Within r2SCAN meta-GGA, a (100)-oriented Ca2IrLa surface (space group Pnma, No. 62) (3.8 Å slab) is found to have a density of states within about 0.2 eV of the Fermi energy of 0.621 states/eV per atom. a (110)-oriented Ag4SbSn surface (space group P4/mmm, No. 123) (10.5 Å slab) was studied in HSE06 hybrid DFT, where its density of states within about 0.2 eV of the Fermi energy equals 0.209 states/eV per atom. The (100) surface of CaRuIrSi2 (space group I-4m2) (4.1 Å film) was studied in r2SCAN meta-GGA, where its density of states within about 0.2 eV of the Fermi energy equals 0.630 states/eV per atom. Within HSE12s, the (10-10) surface of Ba5Ca (space group P-62m) (12.8 Å film) (remark: doubtful: the cells may differ in a second way, such as a distortion that only some of them made, so their differences needn't come from the stated change) is found to have a density of states within about 0.2 eV of the Fermi energy of 1.514 states/eV per atom. Within HSE06 hybrid DFT, Au4Cu5Zn (space group C2/m, No. 12) is found to have a density of states within about 0.2 eV of the Fermi energy of 0.224 states/eV per atom. Within DFT-LDA, a (110)-oriented AuCu2Rh surface (space group P4/mmm, No. 123) (7.8 Å slab) is found to have a density of states within about 0.2 eV of the Fermi energy of 1.207 states/eV per atom. The (311) surface of Ag (space group Fm-3m) (15.9 Å film) was studied in HISS, where its density of states within about 0.2 eV of the Fermi energy equals 0.232 states/eV per atom. a (10-10)-oriented Ge2HfNi3 surface (space group P63/mmc, No. 194) (10.5 Å slab) was studied in GGA-PBEsol, where its density of states within about 0.2 eV of the Fermi energy equals 0.607 states/eV per atom. Fe5Si4W (space group P4/mmm, No. 123) was studied in MS-B86bl, where its density of states within about 0.2 eV of the Fermi energy equals 0.254 states/eV per atom. Within GGA-PBEsol, a (001)-oriented Mg3Zr4 surface (space group I4/mmm, No. 139) (16.9 Å slab) is found to have a density of states within about 0.2 eV of the Fermi energy of 1.114 states/eV per atom. A (0001)-oriented slab of Co5Ru2 (~14 Å thick ({111} of the parent cubic lattice)) was studied in DFT-LDA, where its density of states within about 0.2 eV of the Fermi energy equals 1.493 states/eV per atom, its spin polarization near E_F equals -33.34 % and its max. atomic spin moment m_s equals 1.648 μ_B. BaPZn (space group C2/m, No. 12) was studied in r2SCAN+SOC, where its density of states within about 0.2 eV of the Fermi energy equals 0.211 states/eV per atom.